bare tetragonal SrTiO3(001), SrO-ended, ordered monolayer of the carboxylic acid C11H5F17O2 (R-COOH → RCOO* + H*, R = 1H,1H,2H,2H-perfluorodecyl, H* on a surface anion), 1.65 molecules per nm², 1 per cell by rev-vdW-DF2 (remark: this kind of calculation missed its lab check; such changes were mostly too negative) → vacuum level shift ΔE<sub>vac</sub> on coating, excluding band bending 1.24 eV
clean rhodium (111) surface, ordered monolayer of the phosphonic acid C12H27O3P (R-PO(OH)2 → RPO3H* + ½ H2, R = dodecyl), 4.6 molecules per nm², 2 per cell by r2SCAN+rVV10 on rev-vdW-DF2 geometries (remark: this kind of calculation missed its lab check; such changes were mostly too negative) → work function shift ΔΦ on coating -1.45 eV
bare Cu(100), ordered monolayer of the alcohol C18H38O (R-OH → RO* + ½ H2, R = octadecyl), 5.26 molecules per nm², 2 per cell by optB88-vdW on rev-vdW-DF2 geometries (remark: this kind of calculation missed its lab check; such changes were mostly too negative; noisy by about 0.05 eV) → work function shift ΔΦ on coating -1.34 eV
clean rutile GeO<sub>2</sub>(110) slab, ordered monolayer of the sulfonic acid C12H26O3S (R-SO3H → RSO3* + H*, R = dodecyl, H* on a surface anion), 3.74 molecules per nm², 2 per cell by r2SCAN+rVV10 on rev-vdW-DF2 geometries (remark: this kind of calculation missed its lab check; sensitive to the slab's thickness; such changes were mostly too negative) → vacuum level shift ΔE<sub>vac</sub> on coating, excluding band bending -2.01 eV
adsorbate-free RuAl(110), ordered monolayer of the carboxylic acid C3H6O2 (R-COOH → RCOO* + ½ H2, R = ethyl), 3.99 molecules per nm², 1 per cell by BEEF-vdW on rev-vdW-DF2 geometries (remark: this kind of calculation missed its lab check; r2SCAN+rVV10's magnetism here may be an artefact; such changes were mostly too negative) → work function shift ΔΦ on coating -1.02 eV
bare TiN(100), ordered monolayer of the sulfonic acid C8H18O3S (R-SO3H → RSO3* + ½ H2, R = octyl), 4.48 molecules per nm², 2 per cell by rev-vdW-DF2 (remark: this kind of calculation missed its lab check; such changes were mostly too negative) → work function shift ΔΦ on coating 0.73 eV
Al<sub>2</sub>O<sub>3</sub>(0001) (α phase, clean surface), ordered monolayer of the carboxylic acid C13H26O2 (R-COOH → RCOO* + H*, R = dodecyl, H* on a surface anion), 2.56 molecules per nm², 1 per cell by rev-vdW-DF2 (remark: this kind of calculation missed its lab check; such changes were mostly too negative) → vacuum level shift ΔE<sub>vac</sub> on coating, excluding band bending -0.95 eV
bare Ag(111), ordered monolayer of the sulfonic acid C4H10O3S (R-SO3H → RSO3* + ½ H2, R = butyl), 3.47 molecules per nm², 1 per cell by optB88-vdW on rev-vdW-DF2 geometries (remark: this kind of calculation missed its lab check; such changes were mostly too negative; noisy by about 0.05 eV) → work function shift ΔΦ on coating -0.76 eV
hydroxylated rutile SnO2(110), with 4.7 terminal OH and 4.7 bridging OH per nm², ordered monolayer of the silanetriol C6H8O3Si (O-H* + R-Si(OH)3 → O-Si(OH)2R* + H2O, R = phenyl), 4.66 molecules per nm², 2 per cell by rev-vdW-DF2 (remark: this kind of calculation missed its lab check; sensitive to the slab's thickness; such changes were mostly too negative; the silanes aren't cross-linked; includes a rearrangement of the surface; may be far off, as the layer closes the slab's gap) → vacuum level shift ΔE<sub>vac</sub> on coating, excluding band bending -0.63 eV
clean rutile TiO<sub>2</sub>(110) slab, ordered monolayer of the alcohol C8H18O (R-OH → RO* + H*, R = octyl, H* on a surface anion), 3.49 molecules per nm², 2 per cell by r2SCAN+rVV10 on rev-vdW-DF2 geometries (remark: this kind of calculation missed its lab check; sensitive to the slab's thickness; such changes were mostly too negative; protons moved, so the layer isn't quite the equation's product) → vacuum level shift ΔE<sub>vac</sub> on coating, excluding band bending -1.65 eV
pristine Ta-terminated θ-TaN (0001) surface, ordered monolayer of the amine C4H11N (R-NH2 → RNH2*, R = butyl), 3.84 molecules per nm², 2 per cell by optB88-vdW on rev-vdW-DF2 geometries (remark: this kind of calculation missed its lab check; such changes were mostly too negative; noisy by about 0.05 eV) → work function shift ΔΦ on coating -2.60 eV
adsorbate-free AlN(10-10), ordered monolayer of the carboxylic acid C5H10O2 (R-COOH → RCOO* + H*, R = butyl, H* on a surface anion), 4.32 molecules per nm², 2 per cell by BEEF-vdW on rev-vdW-DF2 geometries (remark: this kind of calculation missed its lab check; such changes were mostly too negative) → vacuum level shift ΔE<sub>vac</sub> on coating, excluding band bending -0.68 eV